{"formula": "clean Ru(0001) surface", "case": "C atom (in C12H10Mo; bonded to H, 2 C and Mo; one of 7 alike) of reacted Mo(C6H6)2 (split into C12H10Mo (on Ru) and 2 × H (on Ru)), coverage 0.99 per nm²", "xc": "r²SCAN ΔSCF on r²SCAN+rVV10 geometries", "remark": "not checked against measurements; other products may be lower", "core-level C 1s binding-energy shift (relative to C bonded to H, 2 C and Mo in gaseous Mo(C6H6)2, after adding the adsorbate-free surface's work function) [eV]": -0.22, "initial-state part of the C 1s shift (relative to C bonded to H, 2 C and Mo in gaseous Mo(C6H6)2, after adding the adsorbate-free surface's work function) [eV]": 1.87, "final-state (screening) part of the C 1s shift (relative to C bonded to H, 2 C and Mo in gaseous Mo(C6H6)2, after adding the adsorbate-free surface's work function) [eV]": -2.09}
{"formula": "I atom transfer from adsorbed Al(C₂H₅)₂I to the Al-terminated θ-CuAl₂(001) surface, leaving Al(C₂H₅)₂*", "xc": "rev-vdW-DF2", "remark": "this method missed its lab check; the top lies below the separated reactants or products", "activation barrier relative to the adsorbed reactant [eV]": 0.16, "ETS relative to the gas-phase reactant [eV]": -1.41}
{"formula": "Li₂AuGa", "sg": "No. 216", "case": "(110) top surface, current along [1-10], single crystal with fully diffuse surfaces", "xc": "r²SCAN + a Boltzmann size-effect model", "remark": "not checked against measurements; its bulk resistivity comes from a calculation that missed its lab check", "resistivity at 295 K for a film thickness of 5 nm [μΩ-cm]": 15.2, "resistivity at 295 K for a film thickness of 10 nm [μΩ-cm]": 12.0, "resistivity at 295 K for a film thickness of 20 nm [μΩ-cm]": 10.2}
{"formula": "OH-terminated amorphous TiO₂ (4.1 OH nm⁻²)", "case": "tetrakis(dimethylamido)titanium adsorbed on a full inhibitor layer of acetic acid (bound by AcOH + OH* → C2H3O2* + H2O; 4.1 per nm²), less one molecule per cell,, 1.46 nm² cell", "xc": "transition-state theory on rev-vdW-DF2//r²SCAN+rVV10", "remark": "not checked against measurements; one patch of a glass that a learned potential made; with estimated vibrations", "molecular desorption activation energy from the local Arrhenius slope at 250 °C [eV]": 0.62, "log10[k_des,mol (s⁻¹)] at 150 °C": 11.4, "log10[k_des,mol (s⁻¹)] at 250 °C": 12.8}
{"formula": "reaction EtCpH* → (EtCp)* + H* on Co/Si-terminated CoSi2(110)", "case": "EtCpH: 1-ethylcyclopentadiene", "xc": "rev-vdW-DF2", "remark": "not checked against measurements", "energy change of the surface reaction, each species adsorbed on its own [eV]": 0.28}
{"formula": "otherwise H-covered Si(110)", "case": "band of the Si-Si stretch of SiH2 bonded to two Si (mixed with the Si-Si stretch of SiH3 bonded to Si; motion of the slab's own bonds; one mode per cell) at the reacting site before the step Si2H5* → SiH* + SiH4(g) (at two bonded surface atoms (Si-Si2H5 and Si-H)), 1.3 nm² cell", "xc": "r²SCAN+rVV10", "remark": "not checked against measurements; this method's intensities are noisy on Si and Ge, and weak ones by twofold or more; less sure, as it couples to atoms that were held", "IR band intensity per simulation cell (electric field along the surface normal) [km/mol]": 0.0}
{"formula": "gas-phase reaction SnMe3(SiH3) → SnMe2(SiH3) + Me", "xc": "PBE0-D3(BJ)", "R(Sn-C_LG) in the reactant, LG = leaving group [Å]": 2.151, "total Wiberg-Mayer bond order to the leaving ligand": 0.89, "relaxed force constant (1/compliance constant) of the scissile bond [N/m]": 209, "Σq_Bader over the atoms of the leaving ligand, reactant state [e]": -0.38, "ΔE_elec for dissociation into unrelaxed fragments [kJ mol⁻¹]": 322}
{"formula": "alpha-Al2O3", "sg": "R-3c", "case": "Cl on O's site next to interstitial O, charge +1, C1 symmetry, atom: the defect's O, with 1 O and 2 Al as neighbours", "xc": "DFT-r2SCAN", "remark": "the structure may be metastable in r2SCAN", "Einstein frequency along the stiffest axis (all other atoms fixed) [cm^-1]": 874, "ν̃_E (intermediate-stiffness axis, all other atoms fixed) [cm^-1]": 609, "Einstein-oscillator wavenumber ν̃_E for one atom vibrating along its axis of smallest force constant in an otherwise rigid lattice [cm^-1]": 340}
{"formula": "isolated slab with 4 metal-atom layers built from bulk P21/c ZrO₂ in the (110) orientation", "case": "bare", "xc": "r²SCAN+rVV10", "remark": "the same calculation in HSE06 missed its lab check; the k-mesh can miss a band edge", "bulk-referenced ionization potential (average of the two surfaces) [eV]": 6.16}
{"formula": "the gas-phase ion-pair formation e⁻ + InMe(OAc) → In(OAc)⁺ + CH3⁻ + e⁻", "xc": "ωB97M-V//ωB97X-D3(BJ)", "remark": "not checked against measurements", "0 K thermochemical threshold energy [eV]": 9.50}
{"formula": "ClF₃ at the OH-terminated 4H-SiC(0001) surface, one OH per topmost Si", "case": "coverage 1.02 per nm², intact", "xc": "HSE06-D3//r²SCAN+rVV10", "remark": "not checked against measurements; an idealized termination", "adsorbate binding energy Eb (more negative = stronger binding) [eV]": -0.37}
{"formula": "gaseous W(CO)4(NCMe)", "case": "name: (acetonitrile)tetracarbonyltungsten", "xc": "ωB97M-V//ωB97X-D3(BJ)", "remark": "not checked against measurements; far from the other functionals", "ionisation energy (vertical) [eV]": 7.03, "AIE [eV]": 6.81}